We ran HISS on V_Ga–2H near the a-SiO₂/a-InGaZnO₄ interface (at a depth of 2.6 Å in amorphous InGaZnO₄ from interface 1) (remark: one site in one model; includes a wider rearrangement of the stack; the same calculation in HSE06 missed its lab check) and found that its +1/-1 trap level above the valence band edge of amorphous InGaZnO₄ is 1.81 eV.

We ran ωB97M(2)//PBE0-D3(BJ) on the gas-phase reaction TaBr5 → TaBr4 + Br and found that its bond strength as the dissociation enthalpy at T = 298 K is 275.5 kJ mol⁻¹.

When the reaction Mo(CO)6 → Mo(CO)6* (between the inhibitors) at a full inhibitor layer of butylamine (bound by BuNH2 → C4H10N* + ½ H2; 5.9 per nm²), less one molecule per cell, on clean Mo(110) (1.54 nm² supercell, gas pressure 10 Pa) is calculated with transition-state theory on optB88-vdW//r²SCAN+rVV10 (remark: not checked against measurements; from a constrained structure, not a true saddle; the top may be a constrained point on the way into the layer; with estimated vibrations), the log10 of the rate constant of the reverse reaction in s⁻¹ at 250 °C is -22.9 and the log10 of the reactive sticking coefficient at 250 °C is -17.4.

We ran B2GP-PLYP-D3(BJ)//ωB97X-D3(BJ) on the reaction GeH₂(NH₃)(g) + e⁻ → GeH₂⁻(g) + NH₃(g) (remark: not checked against measurements) and found that its reaction threshold energy from thermochemistry at 0 K is -0.11 eV.

When Hf₀.₅Zr₀.₅O₂:(Y,Ta) in the polar Pca2₁ phase, on 3.12% and 3.12% of cation sites respectively (zero external stress, one Hf₁₅Zr₁₅YTaO₆₄ SQS supercell, one domain, index 1 for the long axis and 3 for the polar axis, pointing along P relative to fluorite) is calculated with LDA (remark: not checked against measurements), the elastic stiffness coefficient c44 (Voigt notation) is 91 GPa, the elastic stiffness coefficient c55 (Voigt notation) is 96 GPa and the elastic stiffness coefficient c66 (Voigt notation) is 136 GPa.

When a single Ir adatom at a B step (with a triangular microfacet), with Ni in every second site of its edge, of Ir(111) is calculated with PBEsol (remark: the same calculation in r2SCAN+rVV10 missed its lab check on barriers; the adatom is metastable, as it's lower once it enters or rearranges the surface; the added element's arrangement is assumed), the diffusion barrier for hops on the terrace above the step is 0.412 eV, the edge-diffusion activation barrier at the lower step edge (hop mechanism) is 0.913 eV, the hopping barrier for interlayer transport down the step, measured from the upper-edge site is 0.985 eV, the Ehrlich–Schwoebel barrier for hopping (step-descent saddle energy minus terrace saddle energy) is 0.280 eV, the step-edge exchange barrier for downward transport, referenced to the adatom at the upper edge is 0.416 eV and the step-edge (Ehrlich–Schwoebel) barrier for interlayer exchange, descent saddle minus terrace saddle is -0.289 eV.

We ran HISS on H at an interstitial site near the interface between (001)-oriented bixbyite In₂O₃ and an amorphous Al₂O₃ overlayer (depth of 4.9 Å in amorphous Al₂O₃ from interface 2, 1 O neighbor(s) in charge state +1, 2 Al neighbor(s) in charge state -1) (remark: one site in one model; a metastable level in HSE06; the same calculation in HSE06 missed its lab check) and found that its 0/-1 transition level above the VBM of bixbyite In₂O₃ is 3.12 eV.

We ran rev-vdW-DF2 on Al/Ni-terminated NiAl(110) with one Al atom 4.2 Å below the surface replaced by Ge and found that its vertical offset of Ge above the highest atoms of the clean substrate is -4.17 angstrom, its off-center displacement of Ge is 0.01 angstrom, its Ge–Ni nearest-neighbour distance is 2.46 angstrom, its Ge–Al nearest-neighbour distance is 2.90 angstrom, its Ge Bader charge is -0.06 e and its maximum host-atom displacement is 0.04 angstrom.

We ran rev-vdW-DF2 on r²SCAN+rVV10 geometries on one He atom on free-standing monolayer 1H-WS2 with two S vacancies, one in each face and as close as they can be (remark: r2SCAN+rVV10 missed its lab check on the few such cases measured) and found that its energy of physisorption (negative if energetically favourable) is -0.031 eV.

We ran r²SCAN+rVV10 on wurtzite-type AlN with magnesium substituted on 16.7% and titanium on 16.7% of the cation sites (stress-free, single Al₃₂Mg₈Ti₈N₄₈ special quasirandom structure, collective polarization reversal through the hexagonal-BN-like intermediate) (remark: this method missed its lab check; real films switch at far lower fields) and found that its intrinsic switching field from the maximum slope of the energy path, forward is 15.3 MV/cm and its intrinsic coercive field for backward switching, from the steepest slope of the energy path is 14.9 MV/cm.

When Al on Sn's site in α-SnO (space group P4/nmm) is calculated with HSE06 + a hydrogenic model with r²SCAN's band mass (remark: an unsure finite-size correction; this method missed its lab check), the (0/+) CTL above the VBM is 0.33 eV and the (0/+) CTL below the CBM is 0.01 eV.

We ran scalar-relativistic r²SCAN on an isolated pair of neutral N and Sn atoms (lowest electronic state found, spin-unrestricted) and found that its net number of unpaired electrons at 0.15 Å is 1, its net number of unpaired electrons at 0.2 Å is 1, its net number of unpaired electrons at 0.25 Å is 1, its net number of unpaired electrons at 0.3 Å is 1, its net number of unpaired electrons at 0.35 Å is 1 and its net number of unpaired electrons at 0.4 Å is 1.